Computed values

With PET-OMAD-S (machine-learned potential), we obtain for CHfIn2 (P6_3/mmc, #194) (remark: doubtful: it relaxed to a cell whose proportions differ from the given one's by over 8%) a lowest zone-center optical phonon frequency (negative if imaginary) of 54.14 cm^-1.
Calculations on BFe3 (I-42m, #121) with MACE-MPA-0 (machine-learned potential) yield a lowest zone-center optical phonon frequency (negative if imaginary) of -75.49 cm^-1.